Computed values

Formula  Space group  Method  Remark  Energy of mixing from InSb2O4Br and InSb2O4Cl in the P4/mmm structure [meV/atom]
In2Sb4O8BrCl  I4/mmm  HSE12  doubtful: it includes the strain energy of another functional's geometry  1.781